CoPd2Si6 (space group Immm) by PET-OMat-S (machine-learned potential) → volume per atom 14.9 Å3/atom
ordered SnS0.5Te0.5 (space group Pm), in the unit cell of Ge2STe by GGA-PBE → average nearest-neighbor distance 2.760 Å, first-shell ⟨d⟩ at the Sn site 2.719 Å
Mo3Ir (space group Pm-3n), (110) in-plane biaxial strain of +1.5% by GGA-PBEsol → calculated E_g 0.00 eV; vs expt.: unstrained Mo3Ir (Pm-3n): band gap = 0 eV (a metal, no gap)
ordered CdS0.2Se0.8 (space group R3m) by Stillinger-Weber (force field) → elastic stiffness c44 30.58 GPa, Voigt-Reuss-Hill Poisson ratio ν_VRH 0.250, isotropic aggregate V_P 4.213 km/s, S-wave velocity of the polycrystalline material 2.432 km/s, Debye temperature from elastic wave velocities 267.7 K